Computed values

When CrMoO3 (R-3) is calculated with r²SCAN+rVV10, the mass density is 6.41 g/cc, the E_hull (compound itself excluded from the hull) is 36 meV atom⁻¹ and the cohesion energy is 5.84 eV atom⁻¹.

We ran r2SCAN on La₂Mo₅O₂N₇ (P4/mmm) and found that its magnetic moment per atom is 0.00 Bohr magnetons per atom.

When Rb₃I₂Br (Immm) is calculated with r²SCAN+rVV10, the mean atomic volume is 45.8 A^3/atom.

When Li₃Al₂H₈(BH₄) (P2₁) is calculated with r2SCAN, the mass density is 0.73 g/cc, the E_hull (compound itself excluded from the hull) is 35 meV atom⁻¹ and the cohesion energy is 2.80 eV atom⁻¹.

When RbNaCdSe₂ (P3m1) is calculated with r²SCAN+rVV10, the mean atomic volume is 29.3 A^3/atom.

We ran PBE on Ba₂HfGeO₆ (Fm3̄m) and found that its magnetic moment per atom is 0.00 Bohr magnetons per atom.

We ran r²SCAN+U on Ni2TeO6 (P312) and found that its mass density is 5.19 g/cc and its E_hull (compound itself excluded from the hull) is 155 meV atom⁻¹.

We ran r²SCAN+rVV10 on Te₂O₃F₂ (P1̄) and found that its mean atomic volume is 14.2 A^3/atom.